Formula & Symmetry & Case & Theory & Ionization potential (IP) [eV] \\
\hline
CsHSe & P2_1/m, no. 11 & (010) facet, 11.1-Å-thick slab & mBEEF & 4.7 \\